Relaxed structures from a DFT study of interstitial H at the threading screw (c-type) dislocation in ZnO (P63mc)

They can include metastable forms and reference structures, such as a clean host or a free molecule. Learned potentials proposed many of the starting structures, and made any amorphous part.

The defect in the dipole's cell (HO336Zn336), relaxed in r2SCAN:
673
Lattice="17.7143 -19.567 2.6031 20.9673 19.567 -2.603 0 0 10.4225" pbc="T T T"
O 27.646 12.129 -1.49
O 18.057 12.09 -1.409
O 16.476 14.853 -1.426
O 21.233 12.126 -1.274
O 24.443 12.134 -1.3
O 19.615 14.961 -1.183
Zn 14.757 10.22 -1.064
O 22.831 14.957 -1.12
Zn 16.401 7.466 -0.853
Zn 27.7 10.251 -0.906
Zn 16.39 12.968 -0.874
O 21.202 17.774 -0.876
Zn 26.095 7.443 -0.754
Zn 18.011 10.223 -0.797
Zn 19.621 7.43 -0.662
Zn 21.231 10.247 -0.677
Zn 24.466 10.253 -0.712
Zn 19.607 13.058 -0.663
Zn 26.084 13.051 -0.71
Zn 18.004 4.644 -0.571
Zn 22.861 7.445 -0.626
Zn 22.842 13.053 -0.606
Zn 17.969 15.861 -0.588
Zn 21.251 4.649 -0.457
Zn 24.51 4.644 -0.492
Zn 21.214 15.849 -0.433
Zn 19.649 1.876 -0.216
Zn 22.907 1.873 -0.187
O 31.987 1.836 -0.139
O 5.109 4.65 -0.123
Zn 21.221 -0.897 0.123
Zn 1.831 0.913 0.063
Zn 5.087 0.898 0.077
Zn 33.811 0.93 0.13
Zn 37.227 0.916 0.082
O 8.294 4.764 0.081
Zn 14.615 -0.886 0.192
Zn 24.469 -0.879 0.19
Zn 8.295 0.851 0.183
O 9.762 2.117 0.166
O 33.95 4.617 0.184
O 29.155 -2.123 0.317
Zn 27.696 -0.818 0.372
O 9.986 7.443 0.422
Zn 16.353 -3.66 0.526
Zn 6.71 3.664 0.491
Zn 26.057 -3.655 0.607
O 11.644 4.63 0.603
O 11.592 10.239 0.577
O 30.953 -4.664 0.728
Zn 11.537 1.534 0.749
O 30.751 4.651 0.711
O 13.213 7.446 0.789
Zn 13.135 -3.582 0.861
Zn 30.88 -1.567 0.941
Zn 32.402 3.552 0.873
Zn 9.82 3.912 0.921
Zn 8.27 6.566 0.856
O 29.237 7.46 0.936
O 14.811 10.247 0.917
Zn 27.604 -6.584 0.975
O 8.273 -4.606 1.084
Zn 29.153 -3.92 1.095
O 32.757 -2.001 1.133
O 13.448 1.982 1.083
O 14.838 4.682 1.141
O 16.431 7.451 1.125
O 27.629 10.254 1.072
O 16.414 13.061 1.102
Zn 11.565 -6.487 1.241
O 9.948 -1.709 1.19
O 27.624 4.631 1.232
Zn 11.535 6.508 1.219
O 26.025 7.45 1.222
O 18.028 10.256 1.181
Zn 30.863 -6.555 1.341
O 19.622 7.425 1.317
O 21.222 10.269 1.302
O 24.426 10.279 1.267
O 19.615 13.102 1.317
O 26.032 13.098 1.271
Zn 9.951 -9.311 1.383
O 5.089 -4.608 1.393
O 18.004 4.599 1.409
Zn 30.914 6.502 1.358
O 22.83 7.444 1.354
Zn 13.137 9.315 1.389
O 22.82 13.093 1.372
O 17.996 15.93 1.396
Zn 9.968 -3.685 1.502
O 29.266 1.76 1.531
O 21.227 4.611 1.523
O 24.448 4.62 1.491
Zn 29.302 9.329 1.548
Zn 14.746 12.107 1.546
O 21.209 15.902 1.546
Zn 8.345 -6.502 1.611
O 6.697 -1.804 1.567
O 35.689 -1.76 1.637
Zn 32.512 -3.868 1.69
O 3.477 -1.801 1.718
O 16.366 1.762 1.67
O 26.059 1.815 1.708
Zn 13.148 3.815 1.655
Zn 29.309 3.771 1.737
Zn 27.689 6.538 1.743
Zn 14.757 6.571 1.657
Zn 16.374 9.329 1.704
Zn 27.66 12.094 1.749
O 19.607 1.8 1.766
O 22.849 1.807 1.797
Zn 26.061 9.325 1.815
Zn 17.992 12.112 1.825
Zn 16.369 14.899 1.795
Zn 17.981 6.507 1.909
Zn 19.607 9.309 1.893
Zn 22.835 9.328 1.935
Zn 24.445 12.132 1.931
Zn 6.748 -3.734 1.993
O 1.842 0.991 2.046
Zn 16.342 3.715 2
Zn 21.223 6.519 2.025
Zn 24.457 6.529 1.983
Zn 21.208 12.127 1.957
Zn 19.574 14.933 2.049
O 17.941 -0.996 2.098
O 21.218 -0.98 2.106
O 5.113 0.99 2.066
O 37.239 1.009 2.064
O 33.848 1.1 2.146
Zn 26.092 3.752 2.123
Zn 22.82 14.92 2.111
Zn 3.494 -3.725 2.154
O 14.576 -1.051 2.226
O 24.488 -0.977 2.178
Zn 34.026 -0.897 2.243
O 8.341 1.016 2.184
Zn 19.594 3.728 2.195
Zn 22.843 3.735 2.228
Zn 8.253 -0.923 2.264
Zn 11.061 -0.648 2.252
Zn 14.641 0.955 2.289
O 19.561 -14.914 2.414
O 19.584 -3.753 2.381
O 22.84 -3.748 2.419
Zn 5.105 -0.951 2.422
O 27.741 -0.995 2.381
Zn 37.299 -0.931 2.443
Zn 30.381 0.57 2.444
Zn 21.19 17.701 2.358
O 16.277 -14.919 2.493
O 16.33 -3.754 2.505
Zn 1.862 -0.939 2.458
Zn 17.972 0.944 2.467
Zn 21.22 0.95 2.518
Zn 24.455 0.966 2.54
Zn 27.577 0.951 2.486
O 6.737 3.756 2.482
O 17.943 -12.135 2.612
O 21.197 -12.121 2.591
O 19.58 -9.327 2.634
O 17.965 -6.531 2.612
O 21.206 -6.527 2.567
O 26.089 -3.746 2.597
O 24.417 -12.086 2.72
O 16.34 -9.345 2.747
O 22.816 -9.309 2.677
O 24.457 -6.531 2.681
O 11.54 1.117 2.692
O 14.687 -12.131 2.798
O 14.725 -6.57 2.813
O 13.083 -3.795 2.848
Zn 19.579 -1.83 2.817
Zn 3.475 1.831 2.78
Zn 35.616 1.833 2.825
O 8.339 6.558 2.832
O 26.068 -9.341 2.873
Zn 16.304 -1.807 2.86
Zn 22.833 -1.826 2.857
O 30.918 -1.174 2.905
Zn 6.701 1.824 2.901
O 9.943 3.844 2.873
O 32.401 3.83 2.858
Zn 17.938 -15.876 2.976
Zn 21.184 -15.885 2.972
O 13.096 -9.316 3.01
O 27.679 -6.562 2.953
Zn 26.059 -1.822 3.017
O 9.978 9.302 3.026
Zn 14.69 -15.896 3.13
O 11.455 -12.113 3.119
Zn 17.977 -4.625 3.127
Zn 21.202 -4.625 3.082
O 29.279 -3.819 3.061
Zn 5.084 4.629 3.098
Zn 19.579 -13.085 3.164
Zn 22.797 -13.088 3.222
Zn 19.593 -7.447 3.23
O 11.49 -6.5 3.221
Zn 24.423 -4.628 3.188
Zn 9.812 1.912 3.211
O 11.596 6.482 3.202
Zn 16.348 -13.092 3.262
Zn 17.984 -10.28 3.29
Zn 21.195 -10.266 3.261
Zn 16.389 -7.466 3.346
Zn 22.804 -7.433 3.27
O 30.922 -6.526 3.322
Zn 14.778 -4.672 3.318
O 30.846 6.527 3.34
Zn 24.392 -10.242 3.39
O 9.881 -9.302 3.361
Zn 13.2 -1.932 3.409
Zn 29.175 -1.913 3.429
Zn 32.549 1.976 3.413
Zn 8.244 4.67 3.386
Zn 34.107 4.683 3.356
O 13.201 9.275 3.369
Zn 13.118 -13.102 3.507
Zn 14.757 -10.272 3.472
Zn 26.003 -7.47 3.465
Zn 27.566 -4.688 3.509
O 9.764 -3.832 3.472
O 29.244 9.329 3.528
O 14.814 12.085 3.524
Zn 13.164 -7.447 3.642
O 8.246 -6.54 3.591
O 13.143 3.577 3.624
O 14.791 6.446 3.632
Zn 9.918 7.428 3.64
Zn 27.634 -10.259 3.651
O 32.52 -3.69 3.655
O 29.128 3.875 3.683
O 27.604 6.571 3.723
O 16.415 9.27 3.681
O 27.625 12.121 3.728
Zn 11.549 -10.261 3.791
Zn 29.239 -7.459 3.775
Zn 11.544 -4.614 3.813
O 26.018 9.338 3.793
Zn 11.531 10.228 3.811
O 18.036 12.091 3.801
O 16.449 14.893 3.768
Zn 11.472 4.625 3.857
Zn 30.925 4.652 3.937
O 18.011 6.454 3.888
O 19.63 9.279 3.87
O 22.829 9.308 3.915
O 21.223 12.13 3.938
O 24.431 12.154 3.91
Zn 9.948 -7.445 4.009
Zn 30.83 -4.676 3.955
O 6.671 -3.643 3.983
O 11.348 -1.381 3.965
O 16.383 3.639 3.978
O 21.228 6.475 4.003
O 24.429 6.485 3.965
Zn 13.121 7.419 4.037
O 19.603 14.957 4.033
O 3.456 -3.667 4.134
O 30.723 1.408 4.073
O 26.04 3.663 4.114
Zn 29.307 7.466 4.149
Zn 14.751 10.215 4.149
O 22.826 14.966 4.092
O 8.174 -0.791 4.245
O 19.608 3.671 4.173
O 22.829 3.674 4.208
Zn 9.554 -2.137 4.343
Zn 32.382 -1.833 4.286
O 34.051 -0.777 4.252
O 14.625 0.84 4.289
Zn 12.778 1.718 4.341
Zn 14.693 4.596 4.332
Zn 27.684 10.245 4.314
Zn 16.373 13.004 4.316
O 21.187 17.773 4.34
Zn 8.267 -4.754 4.365
O 1.841 -0.881 4.438
O 5.05 -0.872 4.402
O 37.292 -0.872 4.421
O 17.955 0.89 4.444
Zn 16.354 7.415 4.354
Zn 17.986 10.218 4.408
O 27.559 0.832 4.46
O 21.212 0.895 4.498
O 24.436 0.89 4.521
Zn 27.608 4.8 4.519
Zn 19.592 7.429 4.546
Zn 26.039 7.5 4.468
Zn 21.212 10.25 4.534
Zn 24.44 10.278 4.503
Zn 19.592 13.051 4.548
Zn 26.075 13.067 4.504
Zn 5.093 -4.645 4.619
Zn 28.943 2.177 4.551
Zn 17.949 4.63 4.642
Zn 22.829 7.457 4.588
Zn 22.827 13.062 4.608
Zn 17.954 15.847 4.638
Zn 24.444 4.667 4.718
O 16.362 -1.871 4.849
O 19.613 -1.871 4.799
O 22.875 -1.873 4.84
Zn 35.628 -1.847 4.831
Zn 16.255 1.85 4.801
O 3.519 1.882 4.761
O 35.736 1.916 4.804
Zn 21.209 4.654 4.754
Zn 21.203 15.849 4.779
Zn 6.666 -1.866 4.887
O 6.812 1.864 4.885
O 17.937 -15.799 4.955
O 21.196 -15.811 4.952
Zn 3.457 -1.872 4.957
O 26.159 -1.869 5.006
Zn 19.57 1.873 4.989
Zn 22.817 1.884 5.041
O 14.678 -15.786 5.105
O 19.586 -13.032 5.143
O 17.975 -4.644 5.107
O 21.23 -4.646 5.063
O 10.143 1.878 5.142
Zn 26.019 1.91 5.051
O 5.148 4.646 5.081
O 16.335 -13.026 5.24
O 22.825 -13.031 5.202
O 21.214 -10.235 5.24
O 19.6 -7.44 5.21
O 22.844 -7.432 5.249
O 24.491 -4.648 5.172
O 17.982 -10.252 5.267
O 16.382 -7.477 5.323
O 14.794 -4.761 5.298
Zn 17.991 -0.888 5.32
Zn 21.232 -0.897 5.336
Zn 1.887 0.91 5.276
Zn 5.142 0.897 5.295
Zn 37.344 0.909 5.29
O 32.792 2.237 5.346
O 34.155 4.828 5.333
Zn 17.928 -17.725 5.377
O 14.728 -10.221 5.45
O 24.444 -10.231 5.367
O 26.078 -7.462 5.442
O 13.326 -2.113 5.386
O 29.438 -1.857 5.438
Zn 24.477 -0.886 5.402
Zn 14.787 -0.843 5.406
Zn 8.486 0.888 5.386
Zn 34.19 0.893 5.409
O 8.406 4.645 5.357
O 13.099 -12.982 5.48
O 27.711 -4.672 5.482
Zn 19.573 -14.939 5.644
O 13.1 -7.441 5.625
Zn 19.605 -3.674 5.615
Zn 27.715 -0.822 5.595
O 10.003 7.434 5.62
Zn 16.341 -14.937 5.732
Zn 16.372 -3.659 5.717
Zn 22.836 -3.68 5.651
Zn 6.736 3.661 5.722
Zn 17.982 -12.134 5.845
Zn 21.193 -12.12 5.822
O 11.492 -10.236 5.771
O 29.316 -7.479 5.755
Zn 17.996 -6.477 5.837
Zn 21.21 -6.479 5.801
O 11.444 -4.628 5.811
O 11.637 4.631 5.83
O 11.594 10.233 5.79
Zn 19.596 -9.3 5.867
Zn 22.804 -9.29 5.914
Zn 24.433 -6.482 5.916
O 30.935 -4.69 5.93
Zn 26.05 -3.664 5.852
O 30.83 4.691 5.93
Zn 14.772 -12.106 6.015
Zn 24.389 -12.106 5.966
Zn 16.398 -9.328 5.979
O 9.875 -7.443 5.992
Zn 11.55 -1.535 5.962
Zn 31.067 1.585 5.98
O 13.203 7.426 6.013
Zn 26.028 -9.323 6.105
Zn 14.814 -6.567 6.064
Zn 13.266 -3.91 6.136
Zn 9.956 3.579 6.067
Zn 8.327 6.484 6.051
O 29.233 7.492 6.134
O 14.809 10.231 6.127
Zn 13.166 -9.311 6.239
Zn 27.643 -6.527 6.178
Zn 29.249 -3.714 6.225
Zn 32.655 3.98 6.204
O 8.25 -4.679 6.34
O 9.642 -1.98 6.287
O 32.494 -1.875 6.341
O 14.819 4.6 6.305
O 16.416 7.422 6.33
O 27.641 10.299 6.293
O 16.441 13.004 6.295
Zn 11.563 -12.109 6.36
Zn 11.553 -6.507 6.423
O 13.141 1.706 6.413
O 26.026 7.48 6.446
O 18.032 10.226 6.385
Zn 30.772 -1.03 6.543
O 29.163 2.005 6.49
O 27.636 4.703 6.491
Zn 11.522 6.481 6.457
Zn 30.917 6.568 6.547
O 19.628 7.418 6.526
O 21.228 10.267 6.514
O 24.429 10.292 6.481
O 19.622 13.096 6.529
O 26.046 13.117 6.483
Zn 9.953 -9.313 6.591
Zn 30.85 -6.551 6.574
O 5.084 -4.593 6.599
O 18.008 4.603 6.626
O 22.839 7.442 6.568
Zn 13.138 9.298 6.599
O 22.829 13.101 6.586
O 18.006 15.932 6.628
Zn 13.122 3.682 6.721
O 21.243 4.607 6.735
O 24.47 4.61 6.699
Zn 14.753 12.093 6.745
Zn 32.466 -3.794 6.791
O 35.643 -1.79 6.822
O 16.397 1.805 6.799
Zn 14.746 6.496 6.83
Zn 29.309 9.359 6.76
O 21.223 15.908 6.758
Zn 8.332 -6.568 6.86
Zn 9.938 -3.814 6.86
O 3.476 -1.792 6.939
O 6.721 -1.757 6.861
Zn 16.37 9.302 6.905
O 19.625 1.805 6.972
O 22.883 1.803 7.022
O 26.162 1.779 7.02
Zn 29.339 3.865 6.988
Zn 27.695 6.604 6.996
Zn 26.071 9.361 7.034
Zn 18.016 12.075 7.036
Zn 16.433 14.807 7.02
Zn 17.981 6.512 7.118
Zn 19.617 9.299 7.104
Zn 22.844 9.328 7.147
Zn 24.461 12.149 7.143
Zn 6.745 -3.71 7.195
Zn 16.344 3.736 7.222
Zn 21.231 6.515 7.237
Zn 24.468 6.525 7.195
Zn 21.221 12.126 7.169
O 17.976 -0.983 7.309
O 21.245 -0.976 7.318
O 1.876 0.991 7.26
O 5.151 1.002 7.279
O 37.304 0.999 7.277
Zn 26.121 3.74 7.338
Zn 19.595 14.928 7.259
Zn 22.839 14.93 7.322
O 17.982 -17.671 7.357
Zn 3.49 -3.719 7.373
O 14.744 -1.013 7.408
O 24.52 -0.98 7.384
Zn 33.971 -0.937 7.432
O 34.12 1.004 7.384
O 8.518 1.056 7.422
Zn 19.605 3.732 7.401
Zn 22.862 3.734 7.447
Zn 8.442 -0.95 7.487
Zn 12.034 0.639 7.473
Zn 14.84 0.924 7.491
O 19.598 -14.908 7.625
O 19.606 -3.744 7.596
O 22.86 -3.746 7.631
O 27.857 -0.976 7.598
Zn 5.109 -0.938 7.649
Zn 37.257 -0.941 7.631
O 31.216 0.532 7.556
Zn 21.212 17.713 7.563
O 16.345 -14.894 7.711
O 16.35 -3.749 7.707
Zn 1.849 -0.94 7.671
Zn 17.988 0.959 7.665
Zn 21.241 0.955 7.729
Zn 27.924 1.049 7.703
O 6.756 3.756 7.701
O 17.976 -12.119 7.824
O 21.224 -12.123 7.803
O 19.599 -9.323 7.846
O 17.983 -6.525 7.819
O 21.222 -6.527 7.78
O 26.112 -3.725 7.83
Zn 24.516 0.963 7.756
O 24.463 -12.127 7.942
O 22.839 -9.319 7.892
O 24.468 -6.523 7.896
O 11.544 -1.122 7.912
O 14.76 -12.048 7.994
O 16.371 -9.314 7.957
O 14.75 -6.552 8.041
Zn 19.609 -1.821 8.034
Zn 3.508 1.836 7.989
O 8.355 6.565 8.026
O 26.079 -9.342 8.083
O 13.144 -3.842 8.089
Zn 16.383 -1.819 8.132
Zn 22.864 -1.822 8.068
Zn 6.786 1.809 8.051
Zn 35.721 1.823 8.121
O 32.455 3.744 8.143
O 10.007 3.793 8.056
Zn 17.98 -15.876 8.192
Zn 21.216 -15.883 8.182
O 13.109 -9.29 8.22
O 27.696 -6.556 8.153
O 29.341 -3.762 8.207
Zn 26.127 -1.781 8.203
O 9.976 9.302 8.239
Zn 14.749 -15.883 8.322
O 11.489 -12.07 8.345
Zn 18 -4.622 8.329
Zn 21.223 -4.624 8.294
Zn 32.539 1.783 8.337
Zn 5.103 4.621 8.32
Zn 19.601 -13.082 8.378
Zn 22.819 -13.095 8.438
Zn 19.608 -7.444 8.442
O 11.489 -6.478 8.407
Zn 24.447 -4.619 8.409
Zn 13.275 -1.912 8.436
O 11.596 6.495 8.438
Zn 16.376 -13.071 8.467
Zn 18.001 -10.27 8.505
Zn 21.211 -10.267 8.473
Zn 22.821 -7.439 8.481
Zn 8.307 4.664 8.524
O 30.847 6.488 8.53
Zn 24.417 -10.27 8.596
O 9.883 -9.267 8.573
Zn 16.416 -7.449 8.574
O 30.918 -6.53 8.554
Zn 14.842 -4.668 8.604
Zn 9.892 1.929 8.615
Zn 34.155 4.631 8.635
O 13.204 9.293 8.579
Zn 14.786 -10.211 8.693
Zn 26.021 -7.465 8.666
Zn 27.635 -4.667 8.67
O 13.329 3.831 8.692
O 29.252 9.303 8.739
O 14.827 12.088 8.727
Zn 13.206 -12.955 8.751
Zn 13.168 -7.421 8.843
O 8.295 -6.443 8.835
O 32.602 -3.834 8.778
O 9.941 -3.577 8.829
Zn 29.2 -1.9 8.759
H 31.201 -0.377 8.774
O 14.845 6.537 8.811
Zn 27.637 -10.275 8.861
Zn 9.917 7.429 8.861
O 16.435 9.306 8.885
Zn 11.556 -10.213 9.006
Zn 29.237 -7.466 8.993
O 29.31 3.561 8.969
Zn 11.545 4.606 9.028
O 27.668 6.464 8.969
O 26.047 9.3 9.01
Zn 11.53 10.226 9.02
Zn 11.613 -4.623 9.065
O 18.033 6.467 9.1
O 19.647 9.278 9.082
O 22.844 9.298 9.126
Zn 9.966 -7.415 9.242
Zn 30.85 -4.663 9.155
O 6.705 -3.634 9.173
O 11.746 1.383 9.18
O 16.426 3.644 9.212
Zn 30.976 4.634 9.151
O 21.25 6.471 9.214
O 24.457 6.466 9.173
Zn 13.14 7.433 9.228
O 31.033 -1.232 9.267
O 26.096 3.648 9.313
O 3.481 -3.662 9.351
O 19.647 3.67 9.38
O 22.872 3.672 9.424
Zn 29.332 7.446 9.384
Zn 8.39 -4.594 9.534
Zn 10.293 -1.717 9.542
O 8.457 -0.832 9.487
O 34.148 -0.766 9.455
O 14.928 0.793 9.472
Zn 6.733 -7.411 9.559
Zn 32.809 -2.124 9.588
O 5.131 -0.88 9.626
O 37.325 -0.854 9.614
O 18.056 0.879 9.645
Zn 13.542 2.135 9.563
Zn 14.825 4.75 9.588
O 1.872 -0.88 9.65
O 21.281 0.894 9.708
O 24.55 0.895 9.734
O 27.943 0.884 9.702
Zn 27.771 4.624 9.679
Zn 5.135 -4.622 9.832
O 19.593 -1.869 10.016
Zn 6.826 -1.843 9.993
O 3.467 1.88 9.971
O 6.723 1.879 10.04
Zn 29.69 1.9 10.005
O 16.292 -1.859 10.117
O 22.868 -1.867 10.051
Zn 35.696 -1.828 10.073
Zn 16.432 1.868 10.12
Zn 26.234 1.858 10.136
O 35.521 1.872 10.107
O 17.958 -15.803 10.174
O 21.212 -15.806 10.162
Zn 3.507 -1.859 10.157
O 26.137 -1.847 10.192
O 14.704 -15.809 10.316
O 17.947 -4.639 10.312
O 21.217 -4.643 10.274
O 16.334 -13.022 10.45
O 19.584 -13.025 10.356
O 22.824 -13.038 10.416
O 19.582 -7.434 10.422
O 24.477 -4.643 10.389
O 12.963 -1.877 10.367
O 17.963 -10.236 10.484
O 21.205 -10.233 10.452
O 22.832 -7.432 10.459
Zn 17.957 -0.892 10.537
Zn 17.97 -17.73 10.602
O 24.433 -10.243 10.572
O 26.047 -7.493 10.644
O 16.339 -7.439 10.55
O 27.647 -4.765 10.647
O 14.688 -4.646 10.574
O 13.105 -13.034 10.728
O 14.717 -10.229 10.672
O 13.083 -7.439 10.823
Zn 19.588 -3.676 10.824
Zn 16.359 -14.932 10.929
Zn 19.59 -14.932 10.856
Zn 22.826 -3.675 10.861
Zn 21.197 -12.119 11.034
O 11.489 -10.246 10.983
O 29.312 -7.476 10.975
Zn 21.2 -6.477 11.011
O 11.455 -4.634 11.038
Zn 17.979 -12.122 11.055
Zn 19.589 -9.296 11.078
Zn 22.801 -9.291 11.12
Zn 17.98 -6.472 11.057
Zn 24.425 -6.481 11.121
Zn 14.775 -12.111 11.245
Zn 24.398 -12.121 11.164
Zn 16.379 -9.302 11.194
O 9.885 -7.437 11.218
Zn 26.013 -9.345 11.315
Zn 14.757 -6.489 11.262
Zn 13.158 -9.3 11.454
Zn 11.558 -12.121 11.565
O 17.899 -17.682 12.585
